Computed values

Q: What does PBEsol give for the band of the bend of OH bonded to Si (mixed with the Si-O stretch of OH bonded to Si; motion of the slab's own bonds; 3 modes per cell) at the reacting site after the step O-SiMe3* + HfCl4 → O-HfCl3* + SiMe3Cl (earlier: SiMe3(NMe2) binds at O-H and loses NMe2 as HNMe2) on hydroxylated α-cristobalite SiO₂(101) (single silanols, 4.9 OH/nm²) (A_cell = 1.6 nm²) (remark: such values missed their lab check in r2SCAN+rVV10; the product may have lower forms; less sure, as it couples to atoms that were held)?
A: The harmonic wavenumber (intensity-weighted mean) is 858 cm-1.